Simulation summary

According to r²SCAN, orthorhombic Y2HfCo [Pnma] has an unscreened free-carrier plasma energy ħω_p of 2.12 eV, a lowest principal unscreened plasma frequency of 1.82 eV, a lowest plasmon excitation energy of 13.68 eV, a plasmonic figure of merit −ε′/ε″ at 633 nm of 0.01, a solar absorptance of an opaque sample of 44 % and a visible light transmittance of a 10 nm film of 24 %.
At the r²SCAN level, Nb4NiP [P4/mcc] shows an unscreened free-carrier plasma energy ħω_p of 2.94 eV, a lowest principal unscreened plasma frequency of 2.60 eV, a lowest plasmon excitation energy of 20.07 eV, a solar absorptance of an opaque sample of 38 %, a visible light transmittance of a 10 nm film of 14 % and a hyperbolic bandwidth of 0.00 eV.
According to r²SCAN, monoclinic Y2NiSn3 [Cm] has an unscreened free-carrier plasma energy ħω_p of 2.81 eV, a lowest principal unscreened plasma frequency of 2.64 eV, a lowest plasmon excitation energy of 14.26 eV, a solar absorptance of an opaque sample of 43 %, a visible light transmittance of a 10 nm film of 23 % and a hyperbolic bandwidth of 0.00 eV.
At the r²SCAN level, Sc2ZrN2 [R-3m] shows an unscreened free-carrier plasma energy ħω_p of 2.56 eV, a lowest principal unscreened plasma frequency of 1.23 eV, a lowest plasmon excitation energy of 14.13 eV, a plasmonic figure of merit −ε′/ε″ at 633 nm of 0.20, a solar absorptance of an opaque sample of 43 % and a visible light transmittance of a 10 nm film of 36 %.